Computed values

Ho3SnN (Pm-3m) by PBEsol → ρ_calc 10.02 g/cc, E_compound − E_competing phases 0 meV/atom, electronic DOS g(EF) 0.53 per eV per atom
BaCoO2 (P3121, trigonal) by r2SCAN+U+rVV10 → ρ_calc 5.70 g/cc, E_compound − E_competing phases 13 meV/atom
CsCuZrS3 (Cmcm, orthorhombic) by r²SCAN → ρ_calc 4.40 g/cc, E_compound − E_competing phases -100 meV/atom, atomization energy per atom 4.68 eV per atom
La4SnSe3 (I4/mmm) by r²SCAN → ρ_calc 6.22 g/cc, E_compound − E_competing phases -3 meV/atom, atomization energy per atom 5.26 eV per atom, electronic DOS g(EF) 0.42 per eV per atom
SrBi2O4 (C2/m, monoclinic) by r2SCAN+rVV10 → ρ_calc 7.61 g/cc, E_compound − E_competing phases -24 meV/atom, atomization energy per atom 4.54 eV per atom; vs expt.: density 7.392 g/cm³ (from XRD lattice parameters)
Na2ZnSnS4 (I-4, tetragonal) by r²SCAN → ρ_calc 3.03 g/cc, E_compound − E_competing phases 29 meV/atom, atomization energy per atom 3.32 eV per atom
ScPt2In2 (P-3m1, trigonal) by r2SCAN+rVV10 → ρ_calc 11.16 g/cc, E_compound − E_competing phases -6 meV/atom, atomization energy per atom 5.25 eV per atom, electronic DOS g(EF) 0.27 per eV per atom
Ga4Cr2O9 (P-3c1) by r2SCAN+U → ρ_calc 6.02 g/cc
Sr4SnO6 (R-3c, rhombohedral) by r²SCAN → ρ_calc 5.51 g/cc, E_compound − E_competing phases 25 meV/atom, atomization energy per atom 5.24 eV per atom
BiMg2VO6 (Cmcm, orthorhombic) by r2SCAN+rVV10 → ρ_calc 5.13 g/cc, E_compound − E_competing phases 8 meV/atom, atomization energy per atom 5.34 eV per atom; vs expt.: density 5.093 g/cm³ (single crystal, calculated from X-ray cell, single-crystal X-ray diffraction)
Ag5Al6 (C2/m, monoclinic) by r²SCAN → ρ_calc 6.44 g/cc, E_compound − E_competing phases 28 meV/atom, atomization energy per atom 3.27 eV per atom, electronic DOS g(EF) 0.29 per eV per atom
TlSn2Se3 (P-3m1) by r2SCAN+rVV10 → ρ_calc 6.92 g/cc, E_compound − E_competing phases 27 meV/atom, atomization energy per atom 3.35 eV per atom, electronic DOS g(EF) 0.55 per eV per atom
Hg3SeS2 (Cc, monoclinic) by r²SCAN → ρ_calc 7.59 g/cc, E_compound − E_competing phases 25 meV/atom, atomization energy per atom 1.86 eV per atom
La2O (P4/mmm, tetragonal) by r2SCAN+rVV10 → ρ_calc 7.16 g/cc, E_compound − E_competing phases 30 meV/atom, atomization energy per atom 5.83 eV per atom, electronic DOS g(EF) 0.97 per eV per atom
Bi2Sn2S5 (P-3m1, trigonal) by r2SCAN+rVV10 → ρ_calc 5.94 g/cc, E_compound − E_competing phases 58 meV/atom, atomization energy per atom 3.47 eV per atom
ordered AgIn0.5Al0.5O2 (P-3m1, trigonal) by r²SCAN → ρ_calc 6.83 g/cc, E_compound − E_competing phases 97 meV/atom, atomization energy per atom 4.49 eV per atom
iridarsenite (iridium diarsenide) (P21/c, monoclinic) by r²SCAN → ρ_calc 10.73 g/cc, E_compound − E_competing phases -115 meV/atom, atomization energy per atom 4.84 eV per atom; vs expt.: density 10.9 g/cm³ (iridarsenite, calculated from X-ray cell)
HfZrC (C2/m, monoclinic) by r²SCAN → ρ_calc 9.27 g/cc, E_compound − E_competing phases 43 meV/atom, electronic DOS g(EF) 0.58 per eV per atom
SmAg3Te3 (R-3, rhombohedral) by r2SCAN+rVV10 → ρ_calc 7.40 g/cc, E_compound − E_competing phases 9 meV/atom
BaPbCl2F2 (P4mm, tetragonal) by r2SCAN+rVV10 → ρ_calc 5.85 g/cc, E_compound − E_competing phases 13 meV/atom, atomization energy per atom 4.51 eV per atom
SmAgO2 (R-3m) by r²SCAN → ρ_calc 6.80 g/cc, E_compound − E_competing phases 13 meV/atom
Fe3Ni12Zn (Im-3m) by r²SCAN → ρ_calc 8.94 g/cc, E_compound − E_competing phases -2 meV/atom, atomization energy per atom 4.59 eV per atom, electronic DOS g(EF) 0.47 per eV per atom
Mg2Nb2VO8 (C2/c, monoclinic) by r2SCAN+U → ρ_calc 4.72 g/cc, E_compound − E_competing phases 10 meV/atom
Ru2B3 (P63/mmc, hexagonal) by r²SCAN → ρ_calc 8.33 g/cc, E_compound − E_competing phases -28 meV/atom, atomization energy per atom 6.59 eV per atom, electronic DOS g(EF) 0.19 per eV per atom; vs expt.: density 8.32 g/cm³ (hexagonal, theoretical density from lattice)